First-principles data

CsAlSe₂ in C2/c, No. 15
functional: r²SCAN
elastic shear modulus: 14 GPa
Young's modulus E: 35 GPa

rock-salt SnTe
functional: r2SCAN+rVV10
elastic shear modulus: 32 GPa
Young's modulus E: 78 GPa
experiment: shear modulus 19.7 GPa (ultrasonic pulse echo), Young's modulus 51.2 GPa (ultrasonic pulse echo)

TaAs₂ in C2/m, No. 12
functional: r²SCAN
elastic shear modulus: 105 GPa
Young's modulus E: 254 GPa

Zr2Ge2SbTe in P4/nmm
functional: r²SCAN
elastic shear modulus: 48 GPa
Young's modulus E: 111 GPa

CoNi₆Ge in Fm3̄m, No. 225
functional: r²SCAN
elastic shear modulus: 93 GPa
Young's modulus E: 243 GPa

ordered ScTe₀.₅Se₀.₅ in R3m, No. 160
functional: r²SCAN
elastic shear modulus: 47 GPa
Young's modulus E: 117 GPa

Pt₂Ge₅ in C2/c, No. 15
functional: r²SCAN
elastic shear modulus: 55 GPa
Young's modulus E: 143 GPa

Bi₂CdO₄ in P2₁/c, No. 14
functional: r2SCAN+rVV10
elastic shear modulus: 18 GPa
Young's modulus E: 46 GPa

K3Sc3Te2Se4 in P-3m1
functional: r2SCAN+rVV10
elastic shear modulus: 27 GPa
Young's modulus E: 67 GPa

CrNb₄S₄ in I4/m, No. 87
functional: r²SCAN
elastic shear modulus: 40 GPa
Young's modulus E: 109 GPa

LiPd₂ScSe₂ in I4̄2d, No. 122
functional: r²SCAN
elastic shear modulus: 17 GPa
Young's modulus E: 47 GPa

Cd₉Te₇Se₂ in F222, No. 22
functional: r2SCAN+rVV10
elastic shear modulus: 14 GPa
Young's modulus E: 37 GPa

CuAl₂PN₄ in Pnma, No. 62
functional: r²SCAN
elastic shear modulus: 104 GPa
Young's modulus E: 268 GPa

Sr2HfGeO6 in Fm-3m
functional: r²SCAN
elastic shear modulus: 114 GPa
Young's modulus E: 284 GPa

Be2Ga2V6O20·H2O in P1
functional: r²SCAN
elastic shear modulus: 14 GPa
Young's modulus E: 30 GPa

Tl₃VO₄ in Imm2, No. 44
functional: r²SCAN
elastic shear modulus: 11 GPa
Young's modulus E: 30 GPa

HfZr₂S in P4₂/n, No. 86
functional: r²SCAN
elastic shear modulus: 58 GPa
Young's modulus E: 151 GPa

BaAu₂SnSe₄ in P4̄2₁c, No. 114
functional: r²SCAN
elastic shear modulus: 11 GPa
Young's modulus E: 30 GPa

Ba3ZnRuIrO9 in P-3m1
functional: r2SCAN+rVV10
elastic shear modulus: 54 GPa
Young's modulus E: 141 GPa

Mg₃TeO₆ in R3, No. 146
functional: r²SCAN
elastic shear modulus: 88 GPa
Young's modulus E: 220 GPa

FeC in F4̄3m, No. 216
functional: r2SCAN+rVV10
elastic shear modulus: 77 GPa
Young's modulus E: 211 GPa

GdMg₇Hg₂₄PTe₃₁ in R3m, No. 160
functional: r2SCAN+rVV10
elastic shear modulus: 12 GPa
Young's modulus E: 33 GPa

W₄MoCrZn₆Al₁₂ in Pm, No. 6
functional: r2SCAN+rVV10
elastic shear modulus: 117 GPa
Young's modulus E: 283 GPa

Pt₉Al in P6̄2m, No. 189
functional: r²SCAN
elastic shear modulus: 60 GPa
Young's modulus E: 168 GPa